| formula | symmetry | case | method | remark | result | experimental value |
|---|---|---|---|---|---|---|
| ordered WS0.25Se1.75 | Pm | - | DFT (PBE) | doubtful: it includes the strain energy of another functional's geometry | formation enthalpy -0.56 eV atom⁻¹ | - |
| SiO2 (silicon dioxide) | Ima2 | -1.6% biaxial strain in the (001) plane | DFT (PBEsol) | - | crystal density 1.890 g/cm³; average nearest-neighbor distance 1.613 angstrom; minimum first-shell distance around Si 1.605 angstrom; maximum first-shell Si–neighbour separation r_max 1.625 angstrom | unstrained SiO2 (amorphous, fused quartz glass): density 2.2 g/cm³ (293 K) |
| ordered MgSn0.5Si0.5O3 | R3 | - | mBJ | - | electron effective mass 0.49 m_0 | - |
| NiCuSn2 | P3m1 | - | DFT (PBE) | - | volume 18.3 Å³/atom | - |
| SnGe | Fmmm | - | DFT (PBE) | - | volume 24.1 Å³/atom | - |
| ordered Sn0.5Ge0.5Pb3 | Amm2 | - | DFT (PBE) | doubtful: it includes the strain energy of another functional's geometry | formation enthalpy 0.12 eV atom⁻¹ | - |
| FeCo3 | P4/mmm | - | MACE-MPA-0 (machine-learned potential) | doubtful: it relaxed to a cell whose proportions differ from the given one's by over 8% | energy relative to the Cmmm phase 2.85 meV atom⁻¹ | - |
| Ag3In3Bi2 | Pm | at 6 GPa | DFT-LDA | - | density of states within about 0.2 eV of the Fermi energy 0.358 states/eV per atom | - |
| Li2ThN2 | P-3 | at 6 GPa | r2SCAN meta-GGA | - | calculated energy band gap 2.57 eV | - |
| Ag6CSe | P-6m2 | - | DFT (PBE) | - | density of states within about 0.2 eV of the Fermi energy 0.278 states/eV per atom | - |
| Cs4HfZrI12 | R-3m | -2% biaxial strain in the (10-10) plane | DFT (PBEsol) | - | lattice parameter along the a axis 8.213 angstrom; lattice constant c 39.09 angstrom; crystal density 5.164 g/cm³; average nearest-neighbor distance 3.090 angstrom; minimum first-shell distance around I 2.819 angstrom; maximum first-shell I–neighbour separation r_max 2.850 angstrom | - |
| SnSi4C5 | I-4m2 | +3.6% shear strain between [100] and [001] | PBEsol+D3 | doubtful | harmonic mean of the directional hole effective masses 0.629 m_0 | - |